Calculated properties

Compound	System	Method	Remark	Result
clean Cu(111)	reaction [C4H9S]* + Hf(NEtMe)4 → NEtMe* + [C4H9S]Hf(NEtMe)3* (Hf(NEtMe)4 = tetrakis(ethylmethylamido)hafnium) at a full inhibitor layer of butanethiol (bound by BuSH → C4H9S* + ½ H2; 6.1 per nm²), less one molecule per cell,, simulation cell cross-section 1.48 nm²	r2SCAN+rVV10	a surface atom is drawn up, over an unknown barrier; an inhibitor lifts off the surface, over an unknown barrier; an unconfirmed saddle	interatomic distance between the reacting hafnium and sulfur atoms at the transition state 2.75 angstrom; interatomic distance between the reacting hafnium and nitrogen atoms at the transition state 3.02 angstrom; interatomic distance between the reacting nitrogen and copper atoms at the transition state 1.83 angstrom; interatomic distance between the reacting sulfur and copper atoms at the transition state 2.12 angstrom
a-HfO2 slab with 6.7 surface OH per nm²	reaction [C4H9S]* + Hf(MeCp)2Me2 → Me* + [C4H9S]Hf(MeCp)2Me (Hf(MeCp)2Me2 = dimethylbis(methylcyclopentadienyl)hafnium) at a full inhibitor layer of butanethiol (bound by BuSH + OH* → C4H9S* + H2O; 3.3 per nm²), simulation cell cross-section 1.19 nm²	r2SCAN+rVV10	an unconfirmed saddle; one patch of a glass that a learned potential made	shorter of the two Hf-S distances involved in the reaction at the transition state 2.73 angstrom; longer forming-or-breaking Hf-S distance at the TS 3.42 angstrom; shorter of the two C-Hf distances involved in the reaction at the transition state 2.47 angstrom; longer forming-or-breaking C-Hf distance at the TS 2.54 angstrom